Simulation summary

Within harmonic transition-state theory on r2SCAN+rVV10//rev-vdW-DF2, the dissociation of adsorbed CH2CH into adsorbed CH2C and H on the Al/Ru-terminated RuAl(110) surface (remark: the same calculation in rev-vdW-DF2 missed its lab check on barriers; the slab's lower magnetic state isn't used) is found to have a log10(k1/s⁻¹), forward step, T = 200 °C of 11.0, a log10(k1/s⁻¹), forward step, T = 300 °C of 11.4, a log10(k1/s⁻¹), forward step, T = 400 °C of 11.8 and a log10(k_rev/s⁻¹) at 300 °C, per site at unit coverages of 5.5. Within LAK on r2SCAN geometries, a Zn atom (bonded to 5 O at 1.96 to 2.34 Å) in Ga-Zn-O in the amorphous phase (Ga:Zn at. ratio 1:1) (defect-free, melt-quenched sample 4) (remark: such values missed their lab check; a learned potential made the glass) is found to have a QCC C_Q for Zn-67 of 15.1 MHz. An O atom (of a hydroxyl; neighbours Zn at 2.09 Å (which has 5 O), In at 2.15 Å (5 O), In at 2.16 Å (5 O); H at 0.995 Å; 0.99 Å from the defect) at interstitial H (charge -1; as a hydroxyl; nearest metals Zn at 2.2 Å, Zn at 2.5 Å, Zn at 2.6 Å, In at 2.8 Å and In at 2.9 Å) in In-Zn-O in the amorphous phase (In:Zn at. ratio 1:2) was studied in HSE06 on r2SCAN geometries (remark: such values missed their lab check; a learned potential made the glass; it may ionize in a larger cell; metals trap two of the electrons, and in HSE06 such forms are almost never as stable as charge +1), where its NQCC C_Q for ¹⁷O equals -5.12 MHz and its asymmetry ηQ of the quadrupole coupling tensor equals 0.12. the gas-phase protolysis Pt(CH3)2CpCl + HCl → Pt(CH3)CpCl2 + CH4 was studied in ωB97M-V//ωB97X-D3(BJ) (remark: this method missed its lab check on transition metals' reaction enthalpies), where its molar reaction enthalpy ΔrH at T = 298 K equals -45.6 kJ/mol, its Gibbs free energy change for the reaction at 100 °C and 1 bar equals -42.5 kJ/mol, its Gibbs free energy change for the reaction at 200 °C and 1 bar equals -41.8 kJ/mol, its Gibbs free energy change for the reaction at 300 °C and 1 bar equals -40.9 kJ/mol and its Gibbs free energy change for the reaction at 400 °C and 1 bar equals -39.9 kJ/mol. The C_P defect in cubic InAl3P4 [P-43m] (ordered alloy, chemical potentials referenced to the elemental phases) was studied in DFT-HSE06 (remark: not checked against measurements), where its formation energy ΔEf with the Fermi level at the center of the bandgap equals 2.48 eV, its energetically most favorable charge state, Fermi level halfway between VBM and CBM equals -1 e and its formation energy (charge -1, Fermi level at VBM) equals 3.68 eV. A surface O atom (bonded to H and 2 Hf; donating an H bond to I; 0.1 Å above the adsorbate-free surface's top heavy atom) beside reacted HI (split into I (on Hf) and H (on O)) on pristine (-111) facet of m-HfO2 (surface concentration Γ = 0.76 nm⁻²) was studied in r2SCAN+rVV10 (remark: other products may be lower), where its bond distance R(O–H) equals 0.97 Å, its O-Hf bond length (min) equals 2.14 Å, its distance from O to its farthest bonded Hf neighbor equals 2.17 Å and its H-bond distance between its own H and the accepting I atom equals 2.92 Å. A Zn atom (bonded to 4 O; 3.60 Å from the defect) at an O vacancy holding one H (charge -1; as H on metal; the missing O was bonded to 4 In; nearest metals In at 2.0 Å, In at 2.5 Å, In at 2.5 Å, Ga at 2.7 Å and In at 3.2 Å) in amorphous In-Ga-Zn oxide (In:Ga:Zn = 10:1:1) was studied in HSE06 on r2SCAN geometries (remark: such values missed their lab check; a learned potential made the glass; it may ionize in a larger cell; metals trap two of the electrons, and in HSE06 such forms are almost never as stable as charge +1; includes a lasting rearrangement of the glass), where its QCC C_Q for Zn-67 equals -16.6 MHz. Within rev-vdW-DF2, the band of the rock of CH3 bonded to N (the 2nd highest in wavenumber of 3 such; one mode per cell) at the reacting site before the step NMe2* → MeN=CH2* + H* (earlier: NMe2 is adsorbed alone) on uncovered (0001) face of ruthenium (1.0 nm² supercell) (remark: such values missed their lab check in r2SCAN+rVV10) is found to have a vibrational frequency in the harmonic approximation of 1080 1/cm. The reaction Si-O + HBr → Si-Br + H-O of one molecule with one Si-O bond in FSG (SiOF) with 7 at.% F (modeled as Si36F8O68) (for one 1.62 Å bond between the attacked Si (bound to 1 F, 3 O) and the leaving O (bound to 2 Si, bond angle 122°), selected for a low-energy transition state) was studied in transition-state theory on r2SCAN+rVV10 (remark: not checked against measurements; the glass is a bond-switching model; rough, as the saddle's unstable mode wasn't resolved; the attacked bond doesn't fully break; no tunnelling or back reaction), where its log10 of the attempt frequency in s⁻¹ at 25 °C, including the zero-point energy factor equals 11.6, its intrinsic rate constant at 400 °C with the molecule in place at the bond (log10 of the value in s⁻¹) equals 4.6, its log10 per-bond rate (s⁻¹, equilibrated with 1 bar of gas, 400 °C) equals -2.8, its log10 of the attempt frequency in s⁻¹ at 400 °C, including the zero-point energy factor equals 11.5, its intrinsic rate constant at 900 °C with the molecule in place at the bond (log10 of the value in s⁻¹) equals 7.5 and its log10 per-bond rate (s⁻¹, equilibrated with 1 bar of gas, 900 °C) equals 0.6. Within r2SCAN-D4//ωB97X-D3(BJ), the product-side complex on the gas-phase silylation pathway from InF3 + SiHCl3 to In(SiCl3)F2 + HF (singlet state) (remark: not checked against measurements) is found to have a H_rel (298 K, separated reactants as zero) of -67.4 kJ/mol. Within DFT-r2SCAN, the 12 O atoms (those within 4 Å of the defect) at interstitial H (charge -1; as H on metal; nearest metals Zn at 1.6 Å, Zn at 1.9 Å, Ga at 2.5 Å, Zn at 2.6 Å and Ga at 3.0 Å) in amorphous In-Ga-Zn-O (In:Ga:Zn = 1:1:2) (remark: not checked against measurements; a learned potential made the glass; usually not the lowest form at this charge; without the cell's charged background, about 0.2 eV higher per unit of positive charge) is found to have a mean O 1s ΔBE (initial state, same atoms, defective minus defect-free) of -0.09 eV. Within TASK on r2SCAN geometries, bulk ZnTe (F-43m) in which 1.56% of the tellurium sites are occupied by arsenic (impurity density 2.8×10²⁰ cm⁻³) (regular array of uncharged dopant atoms, r2SCAN+rVV10-optimized cell of the undoped host, spin-orbit effects omitted) (remark: the same calculation in HSE06 missed its lab check) is found to have a doping-induced increase in optical bandgap of 0.151 eV, a free-hole optical mass m_opt of 0.532 mₑ and an ωp (unscreened) of 0.849 eV. rutile-structured TiO2 with Ti-site co-substitution of 1 In and 1 V per 16-f.u. supercell (space group Cm, lowest-energy configuration sampled, fully relaxed at zero pressure) was studied in r2SCAN+rVV10 (remark: not checked against measurements), where its CN_eff(In) equals 6, its Δr_max(In) from the ideal site equals 0.05 Å, its average bond length dav of V equals 1.794 Å, its shortest V bond length equals 1.732 Å, its CN_eff(V) equals 4.3 and its Δr_max(V) from the ideal site equals 0.24 Å. A C_N-Si_B pair in h-boron nitride [P6_3/mmc] (at the measured lattice, charge +1, spin 1/2, about Cs symmetry, nucleus: B with 3 N at 1.44 to 1.46 Å, 2.79 Å from the atom with the most spin) was studied in r2SCAN on HSE06 geometries, where its boron-11 quadrupole coupling constant (QCC) equals 3.78 MHz and its site spin magnetisation (Voronoi-cell integration) equals 0.008 electrons. the reaction Rh(CH2CHCHCH2)(Cp)* → Rh(CH2CHCHCH2)* + (Cp)* on Rh(100) was studied in RPBE//rev-vdW-DF2 (remark: an adsorbate's ring lies on the surface, and has nearly left its metal; it probably has a faster way to split), where its forward barrier Ea,fwd, referenced to the adsorbed reactant equals 0.46 eV. Within r2SCAN+rVV10, a capacitor stack at 0 V (film: wurtzite Al0.86B0.14N (0001), both electrodes: Mo-terminated MoN (0001)) (8 cation planes thick, ordered alloy with zigzag chains of the rarer cation, NiAs-type MoN strained to fit the film, single domain, at the interface that the polarization points toward) (remark: not checked against measurements; the electrode is strained by up to 6.4%; an interface reacted; the film reconstructed here) is found to have a distance between the film's outermost cation plane and the first electrode plane of 2.58 Å, a first-layer buckling of the electrode of 0.21 Å, a Bader charge summed over the near half of the electrode, per interface area of -2.22 e/nm², a Bader atomic charge averaged over the film's outermost N atoms of -2.32 e and a z(outermost N) − z(outermost cations) in the film (z pointing outward) of 1.06 Å.